DFT results

Crystal & Space group & Functional & Result \\
\hline
Cs$_{7}$LiSi$_{8}$ & Pa-3, no. 205 & DFT-r2SCAN & ΔE$_{f}$ -0.19 eV atom⁻¹ \\
BaMgH4 & Cmcm & DFT-r2SCAN & volume 13.5 Å3/atom \\